Calculated properties

p(2×2)-O/Ir(111) (0.25 ML, fcc hollow), Cl atom (in Cl4Nb; bonded to Nb, and to Ir of the surface; Cl-Nb 2.82 Å, Cl-surface Ir 2.41 Å) of reacted NbCl5 (split into Cl4Nb (on Ir and O) and Cl (on Ir)), adsorbed at a surface density of 0.98 × 10¹⁴ per cm²
functional: r2SCAN ΔSCF on r2SCAN+rVV10 geometries
remark: not checked against measurements; other products may be lower
core-level Cl 2p3/2 binding-energy shift (relative to Cl bonded to Nb in gaseous NbCl5, a mean over 5 such atoms, after adding the adsorbate-free surface's work function): -2.68 eV
initial-state part of the Cl 2p3/2 shift (relative to Cl bonded to Nb in gaseous NbCl5, a mean over 5 such atoms, after adding the adsorbate-free surface's work function): -0.08 eV
final-state (screening) part of the Cl 2p3/2 shift (relative to Cl bonded to Nb in gaseous NbCl5, a mean over 5 such atoms, after adding the adsorbate-free surface's work function): -2.60 eV